First-principles data

formula; symmetry; theory; lowest zone-center optical phonon frequency (negative if imaginary) [cm⁻¹]; electron-phonon coupling strength λ; mean free path of electrons at room temperature [nm]
CaYAgZn; F-43m, No. 216; PBEsol; 76.08; 0.343; 6.699